Simulation summary

| crystal | symmetry | functional | remark | energy of mixing from CsK2I3 and CsNa2I3 in the P-3m1 structure [meV/atom] |
|---|---|---|---|---|
| Cs2KNa3I6 | Cm | HSE | doubtful: it includes the strain energy of another functional's geometry | 5.604 |